Simulation summary

[r2SCAN+rVV10] cubic Ag(100) grown on orthorhombic LaYO3(100) (remark: this method failed a lab check: work of separation): work per unit area to separate the interface into two free surfaces = 1.01 J/m2
[r2SCAN+rVV10] hexagonal V2AlC(0001) grown on rhombohedral Bi2GeTe4(0001) (remark: this method failed a lab check: work of separation): work per unit area to separate the interface into two free surfaces = 2.45 J/m2
[r2SCAN+rVV10] orthorhombic Te2SO7(110) grown on orthorhombic GeS(100): work per unit area to separate the interface into two free surfaces = 0.33 J/m2, shortest interfacial contact distance = 2.14 angstrom, dipole potential step across the interface = 0.56 eV
[r2SCAN+rVV10] cubic Li2Se(111) grown on rhombohedral SnSb2Te4(0001): work per unit area to separate the interface into two free surfaces = 0.29 J/m2, shortest interfacial contact distance = 2.90 angstrom, dipole potential step across the interface = -0.19 eV
[r2SCAN+rVV10] cubic NdN(100) grown on orthorhombic AlGaN2(010) [wurtzite (10-10)]: work per unit area to separate the interface into two free surfaces = 1.33 J/m2, shortest interfacial contact distance = 2.02 angstrom, dipole potential step across the interface = -1.77 eV
[r2SCAN+rVV10] I41md TaAs(103) on I-43d Bi4Ge3O12(110) (remark: this method failed a lab check: work of separation): work per unit area to separate the interface into two free surfaces = 0.93 J/m2
[r2SCAN+rVV10] cubic LaPd3(111) grown on rhombohedral RbLuO2(0001) (remark: this method failed a lab check: work of separation): work per unit area to separate the interface into two free surfaces = 0.46 J/m2
[r2SCAN+rVV10] Re(0001)/WO2(111): reversible work per unit area to separate the interface into two free surfaces = 2.85 J/m2, adhesion energy Wad (capped at twice the metal's surface energy) = 2.85 J/m2, wetting angle = 96 deg, vertical distance across the interface = 2.05 angstrom
[r2SCAN+rVV10] Im-3m Cr(100) on P63mc CdBr2(0001) [4H polytype] (remark: this method failed a lab check: work of separation): work per unit area to separate the interface into two free surfaces = 0.59 J/m2
[r2SCAN+rVV10] Cu(111)/PbWO4(101) (remark: this method failed a lab check: a work of adhesion's change between two substrates): reversible work per unit area to separate the interface into two free surfaces = 0.63 J/m2, adhesion energy Wad (capped at twice the metal's surface energy) = 0.63 J/m2, wetting angle = 131 deg
[r2SCAN+rVV10] I4/mmm Pa(101) on Fm-3m Rb2Te(111) (remark: this method failed a lab check: work of separation): work per unit area to separate the interface into two free surfaces = 0.40 J/m2
[r2SCAN+rVV10] Ibam SiSe2(110) on I-42d AgAlS2(101): work per unit area to separate the interface into two free surfaces = 0.23 J/m2, shortest interfacial contact distance = 2.73 angstrom, dipole potential step across the interface = -0.77 eV
[r2SCAN+rVV10] cubic BN(110) grown on cubic ZnTe(110): work per unit area to separate the interface into two free surfaces = 0.26 J/m2, shortest interfacial contact distance = 3.25 angstrom, dipole potential step across the interface = 0.26 eV
[r2SCAN+rVV10] monoclinic V2O5(001) grown on tetragonal ZnSnSb2(101): work per unit area to separate the interface into two free surfaces = 0.70 J/m2, shortest interfacial contact distance = 1.89 angstrom, dipole potential step across the interface = 2.56 eV
[r2SCAN+rVV10] Tl(0001)/B-terminated W2B(001): reversible work per unit area to separate the interface into two free surfaces = 1.44 J/m2, adhesion energy Wad (capped at twice the metal's surface energy) = 0.94 J/m2, wetting angle = 0 deg, vertical distance across the interface = 2.16 angstrom
[r2SCAN+rVV10] rhombohedral Ga2O3(10-11) grown on monoclinic ZnSiO3(110): work per unit area to separate the interface into two free surfaces = 1.28 J/m2, shortest interfacial contact distance = 1.86 angstrom, dipole potential step across the interface = -0.11 eV
[r2SCAN+rVV10] hexagonal Tb(10-10) grown on cubic PdCu3(100): work per unit area to separate the interface into two free surfaces = 3.46 J/m2, shortest interfacial contact distance = 2.57 angstrom, interfacial contact potential = -1.49 eV
[r2SCAN+rVV10] cubic AlP(100) grown on tetragonal ZnSnP2(100), lattice match 3: reversible work per unit area to separate the interface into two free surfaces = 2.53 J/m2, shortest interfacial contact distance = 2.37 angstrom, potential energy step across the interfacial dipole layer = 1.01 eV
[r2SCAN+rVV10] cubic FeCo(110) grown on orthorhombic NiSi(001): work per unit area to separate the interface into two free surfaces = 3.72 J/m2, shortest interfacial contact distance = 2.28 angstrom, interfacial contact potential = 0.41 eV
[r2SCAN+rVV10] tetragonal Pd4Se(110) grown on tetragonal Si3Ge(112) [diamond structure (110)] (remark: this method failed a lab check: work of separation): work per unit area to separate the interface into two free surfaces = 3.61 J/m2
[r2SCAN+rVV10] monoclinic As2Te3(201) grown on tetragonal NaMgAs(001): work per unit area to separate the interface into two free surfaces = 0.30 J/m2, shortest interfacial contact distance = 2.99 angstrom, dipole potential step across the interface = 1.35 eV
[r2SCAN+rVV10] hexagonal Nb4AlC3(0001) grown on trigonal Mg3Sb2(10-11) (remark: this method failed a lab check: work of separation): work per unit area to separate the interface into two free surfaces = 2.12 J/m2
[r2SCAN+rVV10] triclinic Bi4O7(010) grown on trigonal CaMg2Sb2(0001): work per unit area to separate the interface into two free surfaces = 1.34 J/m2, shortest interfacial contact distance = 1.94 angstrom, dipole potential step across the interface = -0.48 eV
[r2SCAN+rVV10] F-43m CdS(110) on Fd-3m Ge(110), fit 3: reversible work per unit area to separate the interface into two free surfaces = 1.26 J/m2, shortest interfacial contact distance = 2.29 angstrom, potential energy step across the interfacial dipole layer = -0.01 eV